DFT results

Calculations on Mn5Si (Amm2) with DFT-r2SCAN yield an ωp of 3.48 eV, a root mean square (RMS) electron velocity on the Fermi surface of 3.52 ×10⁵ m/s, an interconnect figure of merit ρλ of 15.2 ×10⁻¹⁶ Ω m², a lowest free-carrier plasma energy of 2.70 eV, a largest principal value of ωp of 3.89 eV and an electrical resistivity times electron mean free path (ρ·λ) for transport along the best axis of 12.5 ×10⁻¹⁶ Ω m².
Calculations on KCuZrCl6 (P-31c) with r²SCAN+rVV10 yield a n(K 3p) per atom summed over filled states of 6.0, an occupied K 3p band center relative to the valence band maximum of -13.75 eV, a n(Cu 3d) per atom summed over filled states of 9.9, an occupied Cu 3d band center relative to the valence band maximum of -0.48 eV, a n(Zr 4d) per atom summed over filled states of 2.4 and a n(Cl 3p) per atom summed over filled states of 5.5.
Calculations on trigonal ScZr3Al8 (#156) with DFT-r2SCAN yield a N_3d(EF) of Sc in states/(eV·Sc atom) of 0.82, a N_4d(EF) of Zr in states/(eV·Zr atom) of 1.12 and a N_3p(EF) of Al in states/(eV·Al atom) of 0.088.
With r²SCAN+rVV10, we obtain for alpha-titanium nitride bromide a hole DOS effective mass of 1.2 mₑ, an effective density of states at the valence band edge at 300 K of 3.1e+19 per cm³ and an energy separation ΔE to the next valence band of 0.17 eV.
With DFT-r2SCAN, we obtain for tetragonal BaYPt (#129) a spectral reflectance R(λ) at 450 nm of 39 %, a spectral reflectance R(λ) at 550 nm of 35 %, a spectral reflectance R(λ) at 633 nm of 47 % and a spectral reflectance R(λ) at 650 nm of 49 %.
With r²SCAN+rVV10, we obtain for Sr6Ge2ON (Fm-3m) a bare intraband plasma frequency ħω_p of 2.31 eV, a lowest volume plasmon energy Ep of 5.69 eV, an absorptance averaged over the solar spectrum in the opaque limit of 72 %, a daylight transmission at 10 nm thickness of 60 % and an average interband ε₂ between 800 and 2500 nm of 3.4.
Calculations on orthorhombic La6IrGa2 (#38) with DFT-r2SCAN yield a ⟨q_Bader⟩(La) of 0.98 e, a ⟨q_Bader⟩(Ir) of -2.35 e and a ⟨q_Bader⟩(Ga) of -1.77 e.
With DFT-r2SCAN, we obtain for Th(BH4)3 (Fm-3c) a L* (CIELAB colour) of 20, an a* of 55, a b* of 0.00 and a colour coordinate C* (CIELAB) of 55.
With DFT-r2SCAN, we obtain for orthorhombic PrRhZn (#62) a C44 of 36.9 GPa, a C55 of 33.1 GPa and a C66 of 45.5 GPa.
With DFT-r2SCAN, we obtain for DyCuSn (P63/mmc) a reflectance dip wavelength of 440 nm and a minimum reflectance of the dip of 33 %.
Calculations on hexagonal ZrFe5 (#191) with DFT-r2SCAN (remark: metallic, and in good metals electrons carry most of the heat) yield a B/G of 1.78, a P-wave velocity VP of 5.99 km/s, a shear-wave speed cs of 3.39 km/s, a mean sound speed of 3.77 km/s, a ΘD of 467 K and a glass limit of κ_lat of 1.2 W/m·K.
Calculations on monoclinic CsYbP2O7 (#14) with DFT-r2SCAN yield a total magnetic moment per atom of 0.09 μB per atom.
Calculations on monoclinic Sr5Ga2Sn5 (#12) with DFT-r2SCAN yield a spectral reflectance R(λ) at 450 nm of 46 %, a spectral reflectance R(λ) at 550 nm of 47 %, a spectral reflectance R(λ) at 633 nm of 48 % and a spectral reflectance R(λ) at 650 nm of 48 %.
Calculations on monoclinic C6H6N4O4 (#9) with r²SCAN+rVV10 yield a density-of-states mass of conduction electrons of 5.8 mₑ, an electron effective density of states (Nc) at 300 K of 3.5e+20 per cm³, a splitting between the lowest and second-lowest conduction bands of 0.00 eV, an effective mass (holes) of 6.7 mₑ, a hole DOS effective mass of 12 mₑ and an effective density of states at the valence band edge at 300 K of 9.8e+20 per cm³.
Calculations on hexagonal Ag3InGa3 (#194) with DFT-r2SCAN yield a n(Ga 4s) per atom summed over filled states of 1.3, an occupied Ga 4s band centre relative to EF of -5.57 eV, a n(Ga 4p) per atom summed over filled states of 2.0 and an occupied Ga 4p band centre relative to EF of -3.65 eV.
With DFT-r2SCAN, we obtain for triclinic Co2Ni2Pt7 (#2) a Js of 0.65 T and a spin polarization at the Fermi level of -49 %.
Calculations on rhombohedral RbLaSe2 (#166) with r²SCAN+rVV10 yield an unsigned quadrupole coupling constant (QCC) of La of 21.7 MHz, a highest zero-field quadrupole resonance frequency of the La nuclei of 4.65 MHz, a main component Vzz of the EFG tensor at Se of 0.54 ×10²¹ V/m² and an EFG asymmetry parameter η at the Se site of 0.00.
With DFT-r2SCAN, we obtain for orthorhombic Fe2NiIr (#47) a g(EF) of 0.70 per eV per atom.
Calculations on tetragonal Cu2MgBr4 (#121) with r²SCAN+rVV10 yield an energy separation ΔE to the next valence band of 0.00 eV.
Calculations on monoclinic Li2EuGeSeS3 (#8) with DFT-r2SCAN yield a highest spin moment in any atom-centred sphere of 6.88 μ_B.
Calculations on orthorhombic Ce2Ir3Si5 (#72) with DFT-r2SCAN yield a mean Bader atomic volume of cerium of 18.6 Å^3, a mean Bader atomic volume of iridium of 22.7 Å^3 and a mean Bader atomic volume of silicon of 13.0 Å^3.
With DFT-r2SCAN, we obtain for orthorhombic Mn2CoSi (#47) an E_f of -0.27 eV/atom.
With DFT-r2SCAN, we obtain for tetragonal Ca5Sn3 (#140) a Sn–Sn nearest-neighbor distance of 2.86 angstrom and a dNN(Ca–Sn) of 3.16 angstrom.
With DFT-r2SCAN, we obtain for tetragonal ScCu2Zn4 (#139) an elastic shear modulus of 53.0 GPa, a Young's modulus of 137 GPa, a Poisson's ratio of 0.30, a crystal density of 7.24 g/cm³, a bulk modulus −V(∂P/∂V) of 112 GPa and a universal elastic anisotropy index of 0.33.